compound; space group; system; functional; result
Ga2Si2O7; C2/m, no. 12; -; PBEsol; volume 10.4 Å³ per atom
hafnium tantalum titanium silicide (Hf3Ta4TiSi4); Amm2, no. 38; (001) biaxial strain, ε∥ = +2%, ε⊥ = 0; r2SCAN; "density of electronic states g(E) within roughly 0.4 eV on either side of the Fermi level 0.516 states/eV per atom; E_strained − E_unstrained 17.17 meV atom⁻¹; average in-plane stress (σxx + σyy)/2 (tensile > 0) 7.823 GPa"
Sr2OTe; P4/nmm; at 8 GPa; LDA; calculated bandgap energy 1.36 eV
strontium ruthenium cobalt oxide (SrRuCoO6); P312, no. 149; -; PBEsol; magnetic moment per atom 0.11 μ_B/atom
intermetallic Pd4In3; R-3, no. 148; +0.75% strain applied along the [1-100] axis; HSE06; "density of electronic states g(E) within roughly 0.4 eV on either side of the Fermi level 0.290 states/eV per atom; E_strained − E_unstrained 0.143 meV atom⁻¹; σ (uniaxial, tension positive) 0.496 GPa"
intermetallic Hf3Pt5; Pbam, no. 55; -; PBEsol; bulk modulus 214 GPa
Ge2S3H2; R-3, no. 148; pressure: 4.5 GPa; HSE06+D3; "lattice parameter a 9.084 Å; c-axis lattice parameter 20.29 Å; calculated density 3.345 g/cc; avg. NN distance rNN 1.804 Å; minimum first-shell distance around H 1.498 Å; maximum distance from H to its first-shell neighbors 1.518 Å"
sodium manganese fluoride (Na2MnF6); P-31m, no. 162; FM state; r2SCANh; largest on-site spin moment 2.620 Bohr magnetons